non-crystalline SiO$_{2}$ bearing 4.1 fluorine atoms per nm², etch step (*O)SiF3 + CHF3(g) → *OCHF2 + SiF4(g) (CHF3 breaking the last Si-O back bond; once the site has reacted with 2 HF), initial d(Si-F) = 1.56, 1.57, 1.57 Å and d(Si-O) = 1.60 Å at the reacting Si, 1.60 Å bond broken, cell area 1.45 nm²
functional: HSE06-D3(BJ)//r2SCAN+rVV10 with a ωB97M-V cluster correction
remark: r2SCAN+rVV10 missed its lab check on barriers; a lower path may exist; one patch of a glass that a learned potential made; one site of one small amorphous model; the surface is metastable, as it has a lower form
E$_{act}$ (adsorbed reactants → TS): 3.20 eV
E(TS) − E(separated reactants): 2.95 eV
reverse activation barrier with respect to the adsorbed final state: 3.10 eV
overall E$_{a}$ (max. rise from any state to a later one, incl. desorption): 3.20 eV

hydroxylated α-Al$_{2}$O$_{3}$ substrate, (0001) face, bridging OH site density 15.3 nm⁻², reaction Ni(CO)4 → Ni(CO)3* + CO (neutral ligand's displacement), surface cell area 1.37 nm²
functional: rev-vdW-DF2//r2SCAN+rVV10
remark: not checked against measurements
barrier height referenced to the adsorbed state: 1.04 eV
apparent activation energy (TS relative to the separated reactants): 0.67 eV
E$_{b}$,rev referenced to the adsorbed products: 0.32 eV
effective energy barrier including the desorption step (largest climb from any state to any later state): 1.04 eV

(0001) face of beta-Si$_{3}$N$_{4}$ carrying 6.0 OH and 6.0 NH groups per square nanometer, etch step (*N)2(*NH)SiF + HCl(g) → (*N)2SiClF···*NH2 (HCl adding across the Si-N back bond (to *NH)), 1.50 nm² supercell
functional: HSE06-D3(BJ)//r2SCAN+rVV10 with a ωB97M-V cluster correction
remark: r2SCAN+rVV10 missed its lab check on barriers; the surface is metastable, as it has a lower form
E$_{act}$ (adsorbed reactants → TS): 1.26 eV

hydroxylated wz-ZnO(10$\bar{1}$0) surface bearing 3.0 terminal and 3.0 bridging OH plus 3.0 H$_{2}$O per nm², reaction O-H* + Hf(NMe2)4 → O-Hf(NMe2)3* + HNMe2 (first ligand exchange), surface cell area 1.34 nm²
functional: r2SCAN+rVV10
remark: this method missed its lab check on barriers; a barrierless path may exist
barrier height referenced to the adsorbed state: 0.00 eV
apparent activation energy (TS relative to the separated reactants): -1.64 eV
E$_{b}$,rev referenced to the adsorbed products: 0.14 eV

bare Ge(100) with asymmetric dimers in a p(2×2) arrangement, reaction AlMe2* → AlMe* + Me* (further dissociation; following AlMe3 → AlMe2* + Me*; the grafted Al is bonded to two Ge of the surface), surface cell area 1.28 nm²
functional: HSE06-D3(BJ)//r2SCAN+rVV10
remark: not checked against measurements
barrier height: 0.81 eV
activation energy for the back reaction: 1.04 eV

Si(110):H (1 H per top Si), etch step (*Si)(*SiH)2Si(CH3) + H2O(g) → (*Si)(*SiH)Si(CH3)(OH) + *SiH2 (H2O breaking the Si-Si chain bond), 1.25 nm² supercell
functional: rev-vdW-DF2//r2SCAN+rVV10
remark: r2SCAN+rVV10 missed its lab check on barriers
E$_{act}$ (adsorbed reactants → TS): 2.38 eV
E(TS) − E(separated reactants): 2.21 eV
energy barrier for the reverse reaction: 1.48 eV

H-covered Si(001)-(2×1) with rebonded SB step edges, apart from the reacting sites, reaction Cl* + H* → HCl(g) (recombinative desorption) at the two atoms of the upper terrace's last dimer (Ge-Cl and Ge-H), surface cell area 4.73 nm²
functional: RPBE//r2SCAN+rVV10
remark: r2SCAN+rVV10 missed its lab check on barriers; no saddle was found
barrier height: 1.58 eV

bare InP (110) surface, reaction AsH3(g) → AsH2* + H* (dissociative adsorption; AsH2 goes to the In atom and H to the P atom) at two top atoms that face each other across a trough (bare In and bare P), 1.47 nm² surface cell
functional: rev-vdW-DF2//r2SCAN+rVV10
remark: r2SCAN+rVV10 missed its lab check on barriers
E$_{act}$ (adsorbed reactants → TS): 0.27 eV
ΔE‡ relative to separated reactants: -0.26 eV
backward energy barrier: 0.40 eV

H-precovered AlN(0001), reaction AlCH3(g) + H* → AlH(CH3)* (insertion in a surface bond) at a surface Al atom, H on 3 of every 4 surface atoms, 1.00 nm² slab cell
functional: rev-vdW-DF2//r2SCAN+rVV10
remark: not checked against measurements
barrier height referenced to the adsorbed state: 1.37 eV
apparent activation energy (TS relative to the separated reactants): -1.58 eV
activation energy for the back reaction: 1.03 eV